vdW-DF-cx run on tetragonal ordered LaNiGe0.5Si0.5 (P4mm), Cu_Si, 1/4 substitution finished: density of states within about 0.4 eV of the Fermi level = 0.806 states/eV per atom